{"compound": "MoCoB", "space_group": "Pnma", "system": "(001) surface, ending in Co over B", "method": "r²SCAN", "mean tensile surface stress (τ11 + τ22)/2 [N/m]": 3.0}